Calculated properties

| compound | symmetry | case | observed | functional | remark | result |
|---|---|---|---|---|---|---|
| P4/mmm Ba2Nb5O9(001) on F-43m BAs(100) | - | - | - | r2SCAN+rVV10 | - | d$_{min}$ (film–substrate) 3.01 Å; interface dipole potential step ΔV -3.77 eV |
| cubic HfO$_{2}$ | - | - | HfO2 (phase not stated): band gap 5.6 eV | DFT-HSE06 | - | computed band-gap energy 5.41 eV |
| PrIr4Ga | P6/mmm | partner: Cu(111) | - | r2SCAN+rVV10 | - | interfacial adhesion work W$_{adh}$ with Cu(111) at the r²SCAN+rVV10 level 4.09 J m-2 |
| Cr (111)/rhombohedral Al$_{2}$O$_{3}$ (0001) interface | - | - | - | r2SCAN+rVV10 | - | d$_{min}$ (film–substrate) 2.14 Å; interface dipole potential step ΔV 1.20 eV |
| LaBi (100)/CdCl$_{2}$ (0001) interface | - | - | - | r2SCAN+rVV10 | this method failed a lab check: work of separation | ideal work of separation 0.259 J m-2 |
| Ho on BAs(001) | - | - | - | r2SCAN with HSE06 band edges | this method failed a lab check: a barrier's change between two contacts on one III–V crystal; this method failed a lab check: a barrier's change between two nitrides or other such compounds on Si or Ge; 4f levels left out | electron barrier height 1.14 eV; hole barrier height 0.618 eV |
| As$_{2}$O$_{5}$ (110) contacted by Bi (01$\bar{1}$2) | - | - | - | r2SCAN+rVV10 with HSE06 band edges | this method failed a lab check: a barrier's change between two metals on one substrate | electron barrier height 0.172 eV; hole barrier height 3.62 eV |
| CaI$_{2}$ (0001)/BaF$_{2}$ (111) interface | - | - | - | r2SCAN+rVV10 | - | ideal work of separation 0.256 J m-2; d$_{min}$ (film–substrate) 3.61 Å; interface dipole potential step ΔV 0.0209 eV |